DFT results

## SnPb4SeTe4 (space group No. 160)
LDA results
formation energy: -0.37 eV/atom

## FeSi (space group No. 12)
PBE results
formation energy: -0.34 eV/atom
measured: FeSi (P213): formation enthalpy = -80.3 kJ/mol (298 K)

## ordered LiTa0.5Nb0.5O3 (space group No. 146)
WC results
formation energy: -2.70 eV/atom

## Sc3Ru2 (space group No. 176)
PET-MAD-S 1.6 (machine-learned potential) results
formation energy: -0.30 eV/atom

## InCuO (space group No. 28)
r2SCAN results
remark: doubtful: it includes the strain energy of another functional's geometry
formation energy: -0.54 eV/atom

## GeSb4S4 (space group P-3m1)
PBEsol results
remark: doubtful: it includes the strain energy of another functional's geometry
formation energy: -0.18 eV/atom

## TlSr2AsCl2 (space group P-6m2)
r2SCAN results
formation energy: -1.60 eV/atom

## Zr2Ta3 (space group No. 166)
revPBE results
remark: doubtful: it includes the strain energy of another functional's geometry
formation energy: 0.15 eV/atom